First-principles data

Compound	Theory	Average volume per atom [A^3/atom]
CsCl-type TaW	DFT-r2SCAN	16.9